First-principles data

Within PBEsol on r2SCAN geometries, an K atom occupying an Ta site in amorphous Ta$_{50}$N$_{32}$O$_{18}$ (arithmetic mean over sites) (remark: not checked against measurements; a learned potential made the glass; only 1 site gave a value; sites were chosen for an easy hop of the host's atom) is found to have a barrier to hop into a neighbouring Ta vacancy of 0.07 eV.